DFT results

| Compound | Space group | Case | Functional | Mean bond length at the Zn site for 4-fold coordination [Å] | Mean bond length at the Mg site for 4-fold coordination [Å] |
|---|---|---|---|---|---|
| Mg3Zn3SSe5 | Cm, monoclinic | superlattice, 1/1 stacking | DFT-r2SCAN | 2.464 | 2.525 |